Formula; Space group; Case; Theory; Remark; Computed band gap [eV]; experiment
BaTaNO2; Imma; -; HSE06; -; 1.35; BaTaNO2 (Pm-3m): optical gap = 1.9 eV (powder, optical absorption edge)
NbMoHf2O8; C222, orthorhombic; -; HSE06; -; 1.56; -
Mg3La3Cu3As2P4; Cm, monoclinic; -; PBE0; -; 1.66; -
Lu3ScNb4Si4; I4mm; -; HSE03; -; 0.00; -
InAl2AsSb2; Imm2; (010) surface, 19.4 Å film; PBEsol; -; 0.59; -
SrCo2O3; Cmmm; -; PBEsol; doubtful: it relaxed to a cell whose proportions differ from the given one's by over 8%; 0.00; -
CsCaInBr6; P312, trigonal; -; r2SCAN+D4; -; 3.44; -
La2Ni2O5; P42/m; -; r2SCAN0; -; 4.64; -